Computed values

| Compound | Case | Theory | Remark | Thermochemical threshold energy at 0 K [eV] |
|---|---|---|---|---|
| dissociative (e,2e) ionization of gas-phase Fe(CO)(NO)$_{2}$ to CO⁺ and neutral Fe(NO)$_{2}$ | - | ωB97M-V//ωB97X-D3(BJ) | not checked against measurements; spin-contaminated | 15.06 |
| CF$_{2}$⁻ formation through loss of neutral CH$_{2}$F in DEA to gaseous CH$_{2}$FCF$_{2}$ | parent molecule: 1,1,2-trifluoroethyl radical | B2GP-PLYP-D3(BJ)//ωB97X-D3(BJ) | not checked against measurements | 2.20 |
| WCl$_{2}$Br⁻ + Br dissociation channel of electron attachment to an isolated WCl$_{2}$Br$_{2}$ molecule | - | ωB97M-V//ωB97X-D3(BJ) | not checked against measurements | 1.17 |
| gas-phase dissociative ionization e⁻ + AlH2Ph → AlHPh + H⁺ + 2 e⁻ | - | r2SCAN-D4//ωB97X-D3(BJ) | not checked against measurements | 17.06 |
| the gas-phase ion-pair formation e⁻ + BCl2(OtBu) → BCl2⁻ + OtBu⁺ (rearranged) + e⁻ | - | r2SCAN-D4//ωB97X-D3(BJ) | not checked against measurements | 10.30 |
| the gas-phase dissociative electron attachment e⁻ + GeCl3(SMe) → GeCl3⁻ + SMe | - | PBE0-D3(BJ)//ωB97X-D3(BJ) | not checked against measurements | -0.76 |
| e + InF(OH) → F + In(OH)+ + 2e (dissociative ionization, gas phase) | - | r2SCAN-D4//ωB97X-D3(BJ) | not checked against measurements | 12.01 |
| gas-phase dissociative electron attachment e⁻ + Ti(OtBu) → Ti + OtBu⁻ | - | B2GP-PLYP-D3(BJ)//ωB97X-D3(BJ) | not checked against measurements; a ground state's spin is unsure; spin-contaminated | 2.15 |
| the gas-phase dissociative ionization e⁻ + AgCl → Ag⁺ + Cl + 2 e⁻ | - | CCSD(T)//ωB97X-D3(BJ) | not checked against measurements | 10.68 |
| fragmentation of gaseous WCl(NH$_{2}$) into WCl and NH$_{2}$⁻ upon electron capture | - | ωB97M-V//ωB97X-D3(BJ) | not checked against measurements; a ground state's spin is unsure | 3.52 |
| gas-phase dissociative electron attachment e⁻ + BMe3(OH2) → BMe2(OH2) + CH3⁻ | - | B2GP-PLYP-D3(BJ)//ωB97X-D3(BJ) | not checked against measurements | 4.24 |
| gas-phase ion-pair formation e⁻ + TiMeCl2 → TiMeCl⁺ + Cl⁻ + e⁻ | - | PBE0-D3(BJ)//ωB97X-D3(BJ) | not checked against measurements | 8.56 |
| gas-phase dissociative ionization e⁻ + Si(NMe2)(OMe) → Si(OMe) + NMe2⁺ + 2 e⁻ | - | B2GP-PLYP-D3(BJ)//ωB97X-D3(BJ) | not checked against measurements; a ground state's spin is unsure; the ion is taken intact, though it has a lower isomer | 12.76 |
| gas-phase ion-pair dissociation e⁻ + SiH$_{2}$Cl → SiH$_{2}$⁺ + Cl⁻ + e⁻ | - | PBE0-D3(BJ)//ωB97X-D3(BJ) | not checked against measurements | 9.29 |
| gas-phase ion-pair formation e⁻ + CoCp(OH2) → CoCp⁻ + H2O⁺ + e⁻ | - | B2GP-PLYP-D3(BJ)//ωB97X-D3(BJ) | not checked against measurements; a structure keeps a stray imaginary mode | 12.56 |
| gas-phase dissociative electron attachment e⁻ + HfCp2Br → HfCp2 + Br⁻ | - | r2SCAN-D4//ωB97X-D3(BJ) | not checked against measurements; a ground state's spin is unsure | 1.46 |